1. orthorhombic PtSi [No. 62], Cl interstitial (Clᵢ), displacing one Pt atom from its lattice site: GGA-PBEsol (remark: the crystal distorts easily, so it may depend on the cell; may depend on the cell's size) distance from the Cl defect atom to the nearest Pt site of the perfect lattice 1.08 Å